Calculated properties

InF3(01-12), reaction In* + 3 F* + 2 HCOOH(g) → In vacancy + InF(HCOO)2(g) + 2 HF(g) at a top In atom (originally bonded to 6 F), 1.17 nm² cell by r2SCAN+rVV10 (remark: this method missed its lab check on which materials etch) => overall reaction energy per atom removed 3.95 eV
β-ZrF4 (-111) surface, reaction Zr* + 4 F* + 4 Hhfac(g) → Zr vacancy + Zr(hfac)4(g) + 4 HF(g) at a top Zr atom (originally bonded to 6 F), 1.80 nm² surface cell by HSE06-D3(BJ)//r2SCAN+rVV10 (remark: r2SCAN+rVV10 missed its lab check on which materials etch) => overall reaction energy per atom removed 2.01 eV
HfF4(100) plus one HfF4 unit, reaction Hf* + 4 F* + NH3(g) → HfF4(NH3)(g) at the added Hf atom (originally bonded to 6 F), 1.52 nm² surface cell by ωB97M-V//r2SCAN+rVV10 (remark: not checked against measurements) => overall reaction energy per atom removed 1.05 eV
α-AlF3(01-12) with one added AlF3 unit, reaction Al* + 3 F* + Zn(C2H5)2(g) → AlF2(C2H5)(g) + ZnF(C2H5)(g) at the added Al atom (originally bonded to 5 F), 1.92 nm² cell by ωB97M-V//r2SCAN+rVV10 (remark: r2SCAN+rVV10 missed its lab check on which materials etch) => overall reaction energy per atom removed 3.85 eV
fluorinated α-Al2O3 (0001) surface with an F coverage of 10.2 nm⁻², reaction Al* + 3 F* + 3 HBr(g) → Al vacancy + AlBr3(g) + 3 HF(g) at a top Al atom (originally bonded to 3 F and 3 O), with surface reconstruction, 1.37 nm² surface cell by rev-vdW-DF2//r2SCAN+rVV10 (remark: r2SCAN+rVV10 missed its lab check on which materials etch; the starting site has a lower form; the surface has many rebuilt forms, and lower ones may exist) => overall reaction energy per atom removed 4.76 eV
crystalline MgCl2 (space group R-3m), etch reaction MgCl2(s) + 2 NMe3(g) → MgCl2(NMe3)2(g) by RPBE//r2SCAN+rVV10 (remark: only r2SCAN+rVV10 has a lab check's verdict) => overall reaction energy per atom removed -0.11 eV
fluorinated β-Ga2O3(010) with 11.6 F/nm², reaction Ga* + 3 F* + 2 H(Me2amd)(g) → Ga vacancy + GaF(Me2amd)2(g) + 2 HF(g) (Me2amd = N,N'-dimethylacetamidinate) at a top Ga atom (originally bonded to 3 F and 2 O), 1.37 nm² surface cell by ωB97M-V//r2SCAN+rVV10 (remark: r2SCAN+rVV10 missed its lab check on which materials etch; the surface is metastable, as it has a lower form) => overall reaction energy per atom removed 4.46 eV
β-ZrF4 (100) surface, reaction Zr* + 4 F* + 3 H2(g) → Zr vacancy + ZrH3F(g) + 3 HF(g) at a top Zr atom (originally bonded to 6 F), 1.54 nm² surface cell by rev-vdW-DF2//r2SCAN+rVV10 (remark: r2SCAN+rVV10 missed its lab check on which materials etch) => overall reaction energy per atom removed 9.56 eV
bulk NiCl2 (space group R-3m), etch reaction NiCl2(s) + 2 H2(g) → NiH2(g) + 2 HCl(g) by rev-vdW-DF2//r2SCAN+rVV10 (remark: only r2SCAN+rVV10 has a lab check's verdict; another spin state is close in energy) => overall reaction energy per atom removed 5.07 eV
bulk ScF3 (space group Pm-3m), etch reaction ScF3(s) + 3 HCl(g) → ScCl3(g) + 3 HF(g) by rev-vdW-DF2//r2SCAN+rVV10 (remark: only r2SCAN+rVV10 has a lab check's verdict) => overall reaction energy per atom removed 3.79 eV
crystalline LaCl3 (space group P63/m), etch reaction LaCl3(s) + 3 Hhfac(g) → La(hfac)3(g) + 3 HCl(g) by RPBE//r2SCAN+rVV10 (remark: only r2SCAN+rVV10 has a lab check's verdict) => overall reaction energy per atom removed 0.67 eV
bulk Ir (space group Fm-3m), etch reaction Ir(s) + 2 HCl(g) + PMe3(g) → IrCl2(PMe3)(g) + H2(g) by r2SCAN+rVV10 => overall reaction energy per atom removed 0.67 eV
exposed (100) plane of delta-phase ZnCl2, reaction Zn* + 2 Cl* + THF(g) → Zn vacancy + ZnCl2(THF)(g) at a top Zn atom (originally bonded to 4 Cl), 1.82 nm² surface cell by r2SCAN+rVV10 (remark: not checked against measurements) => overall reaction energy per atom removed 1.72 eV
CaF2(111), reaction Ca* + 2 F* + Hacac(g) → Ca vacancy + CaF(acac)(g) + HF(g) at a top Ca atom (originally bonded to 7 F), 1.52 nm² cell by r2SCAN+rVV10 (remark: this method missed its lab check on which materials etch) => overall reaction energy per atom removed 5.94 eV
GaF3(01-12) at its fivefold site, reaction Ga* + 3 F* + Zn(C2H5)2(g) → Ga vacancy + GaF2(C2H5)(g) + ZnF(C2H5)(g) at a top Ga atom (originally bonded to 5 F), 2.01 nm² surface cell by rev-vdW-DF2//r2SCAN+rVV10 (remark: r2SCAN+rVV10 missed its lab check on which materials etch) => overall reaction energy per atom removed 2.96 eV
F-covered amorphous HfO2 (6.7 F atoms/nm²), reaction Hf* + 4 F* + 2 H(Me2amd)(g) → Hf vacancy + HfF2(Me2amd)2(g) + 2 HF(g) (Me2amd = N,N'-dimethylacetamidinate) at a top Hf atom (originally bonded to 5 F and 1 O), 1.19 nm² surface cell by HSE06-D3(BJ)//r2SCAN+rVV10 (remark: r2SCAN+rVV10 missed its lab check on which materials etch; one patch of a glass that a learned potential made; the surface is metastable, as it has a lower form) => overall reaction energy per atom removed 4.51 eV